Simulation summary

r²SCAN+rVV10 gives TlP6Cl (Pc) a computed bandgap energy of 0.87 eV. r2SCAN gives AcMnGe (P4/nmm, #129) a computed bandgap energy of 0.00 eV. DD-r²SCANH gives Be2P3O6F7 (R32, #155) a computed bandgap energy of 12.45 eV. r²SCAN+rVV10 gives KVN2 (P4/nmm, #129) a computed bandgap energy of 0.00 eV. r²SCAN+U gives LiNiF4 (P21/c, #14) a computed bandgap energy of 1.32 eV. r2SCAN gives Lu2O2Se (P-3m1) a computed bandgap energy of 2.51 eV. PBE gives BeP2O6 (I212121, #24) a computed bandgap energy of 5.67 eV. r2SCAN predicts that CrMo(PO4)2 (C2/m, #12) has a computed bandgap energy of 1.47 eV.